First-principles data

According to PET-OMAD-S (machine-learned potential), BaSr2Al3Si3H3 [R3] has a mean atomic volume of 19.1 A^3/atom.
At the PET-OMAD-S (machine-learned potential) level, α-Sn [Fd-3m] (-3% biaxial strain parallel to (001)) shows a strain energy of 10.84 meV/atom and an average of the two in-plane principal stresses (tension taken as positive) of -1.591 GPa.
At the DFT-r2SCAN level, face-centered cubic Pd (uniaxial [001] strain of +1.2%) shows a phonon resistivity ρph perpendicular to c at T = 300 K of 9.777 uOhm cm, a c-axis electron-phonon resistivity at 300 K of 9.620 uOhm cm, an electron-phonon coupling constant λ of 0.401 and an electron MFP at 300 K of 7.692 nm. In experiments on unstrained Pd (Fm-3m), the resistivity is 10.8 μΩ cm (bulk value). In experiments on unstrained Pd (fcc, Fm-3m), the resistivity is 10.8 μΩ cm (273 K).
According to DFT-PBEsol, hawleyite (CdS) has a birefringence Δn (ne − no) of 0.000. Experiment gives CdS (P63mc) a size of the birefringence of 0.03 (single crystal).